Simulation summary

one Al atom on free-standing monolayer 1T-PtSe2 with one Pt vacancy by rev-vdW-DF2 on r²SCAN+rVV10 geometries (remark: the same calculation in r2SCAN+rVV10 missed its lab check) => penetration transition-state energy vs. free atom -2.25 eV, energy of the penetration transition state referenced to the adatom on the pristine sheet -0.37 eV
one Mo atom on free-standing pristine monolayer 1H-MoSe2 by rev-vdW-DF2 on r²SCAN+rVV10 geometries (remark: the same calculation in r2SCAN+rVV10 missed its lab check) => penetration transition-state energy vs. free atom -0.92 eV
one Hf atom on a free-standing octahedral (1T) PtS2 monolayer missing one S atom from its upper face by r²SCAN+rVV10 (remark: this method missed its lab check) => penetration transition-state energy vs. free atom -4.65 eV, transition-state energy for passing through the sheet, relative to bulk Hf 2.04 eV, energy of the penetration transition state referenced to the adatom on the pristine sheet 1.18 eV
single Mg atom on freestanding 1H-WSe2 monolayer with one Se vacancy in the top Se layer by r²SCAN+rVV10 (remark: this method missed its lab check; the top is a crossing of two electronic states) => penetration transition-state energy vs. free atom 2.97 eV, transition-state energy for passing through the sheet, relative to bulk Mg 4.78 eV, energy of the penetration transition state referenced to the adatom on the pristine sheet 3.24 eV
one Hf atom on freestanding single-layer h-BN with an isolated N monovacancy by RPBE on r²SCAN+rVV10 geometries (remark: the same calculation in r2SCAN+rVV10 missed its lab check; the highest hop lies on one face, not in the crossing) => penetration transition-state energy vs. free atom -1.34 eV, energy of the penetration transition state referenced to the adatom on the pristine sheet -1.22 eV
one Ru atom on free-standing monolayer 1H-MoSe2 with a vacancy of one Mo and all its six Se neighbours by HSE06+rVV10 on r²SCAN+rVV10 geometries (remark: the same calculation in r2SCAN+rVV10 missed its lab check; includes a lasting relaxation of the sheet; the empty opening is metastable) => penetration transition-state energy vs. free atom -5.45 eV, energy of the penetration transition state referenced to the adatom on the pristine sheet -3.27 eV
Mo adatom on free-standing O-doped 1H-WSe2 monolayer (one upper-face Se replaced by O) by rev-vdW-DF2 on r²SCAN+rVV10 geometries (remark: the same calculation in r2SCAN+rVV10 missed its lab check) => penetration transition-state energy vs. free atom -0.65 eV, energy of the penetration transition state referenced to the adatom on the pristine sheet 0.18 eV
single Ta adatom on a free-standing pristine 1H-MoTe2 monolayer by RPBE on r²SCAN+rVV10 geometries (remark: the same calculation in r2SCAN+rVV10 missed its lab check; the top is a crossing of two electronic states) => penetration transition-state energy vs. free atom -1.30 eV